Computed values

HF-covered hydroxylated α-Al2O3(0001) (bridging OH 15.3 nm⁻², HF 1.5 nm⁻²), A = 1.37 nm² per surface cell
functional: r2SCAN+rVV10
remark: a rebuilt layer, which a real surface needn't reach; from a provisional projection
mean H-O ICOHP for added H bonded to 1 O: -9.13 eV
average covalent bond order ICOBI between H and O for newly added H bonded to 1 O: 0.82